Simulation summary

PBEsol, harmonic run on SmNiTl [P-62m], element: Ni finished: root-mean-square displacement of Ni along one axis at 298 K by PBEsol = 0.102 Å